With DD-PBE0 on HSE06 geometries, we obtain for a complex of vanadium at the silicon position and fluorine at the carbon position in 4H-silicon carbide [P63mc] (4H polytype, charge +2, spin 1, on the hexagonal site of C and the quasi-cubic site of Si, about C1 symmetry, nucleus: V with 3 C at 1.99 to 2.03 Å and 1 F at 2.06 Å, part of the defect and with the most spin) (remark: transition-metal guests' couplings missed their lab check; the orbital term is left out, and may be large) an isotropic ⁵¹V hyperfine coupling a of -76.9 MHz and an axial ⁵¹V hyperfine coupling b (A∥ = a + 2b) of 13.7 MHz.